Calculated properties

gaseous Ga(NH2)2, name: diamidogallium / ωB97X-D3(BJ) / Hirshfeld charge on the Ga atom 0.37 e / Hirshfeld charge on each amido ligand -0.18 e / Hirshfeld spin population on the Ga atom 0.76 / Hirshfeld spin population on each amido ligand 0.12